Simulation summary

Calculations on Cs12Bi3Sb (Pm-3m) with PET-OMAD-S+D3(BJ) (machine-learned potential) yield a volume of 43.1 Å³/atom.

With LDA, we obtain for the (11-20) surface of WC-type NbN (P-6m2) (10.2 Å film) a density of states within about 0.2 eV of the Fermi level of 0.455 states/eV per atom.

Calculations on a neutral Ti vacancy in ZrTiN2 (R-3m) (28-atom cell, from the pure elements) with PBEsol yield a formation energy of 3.51 eV.

Calculations on ordered Sn₀.₅Ge₀.₅Se (Cmc2₁) with r2SCAN yield a lattice constant a of 5.872 Å, a lattice constant b of 5.942 Å, a lattice constant c of 11.97 Å, a density of 5.556 g/cm³, a mean distance to the nearest neighbour of 2.643 Å and a shortest distance between two atoms of 2.571 Å.

With HSE06@PBE, we obtain for a (0001)-oriented surface of beta-Si₃N₄ (t_film = 5.8 Å) an ionization energy of 7.07 eV.

With HSE06, we obtain for a (11-20)-oriented surface of ordered Mg₀.₅Zn₀.₅Se (R3m) (t_film = 12.2 Å) an electron affinity of 3.39 eV.

With LDA, we obtain for ordered In₀.₅Ga₀.₅AlO₃ (Cm) a volume of 10.1 Å³/atom.

Calculations on Ag substituting for Ni in ScNi2 (Fd-3m) (1 in 16) with PET-OMat-S (machine-learned potential) yield a substitution energy of 1.07 eV.

With AM05, we obtain for a (001)-oriented surface of orthorhombic NiSi (Pnma) (t_film = 11.2 Å) a density of states within about 0.2 eV of the Fermi level of 0.385 states/eV per atom.

Calculations on the (100) surface of GaAl2Sb3 (Imm2) (4.4 Å film) with PBEsol yield a mean distance to the nearest neighbour of 2.615 Å, a distance between the film's outermost nuclei of 2.768 Å and a shortest distance between two atoms of 2.599 Å.

With PBEsol, we obtain for Hf₅TiN₆ (P-3m1) a density of states within about 0.4 eV of the Fermi level of 0.324 states/eV per atom.

With r2SCAN, we obtain for the neutral V_W defect in cubic Na₂WO₄ (56 atoms per supercell) a net spin moment of the cell of 6 μB and a largest spin moment on one atom of 1.368 μB.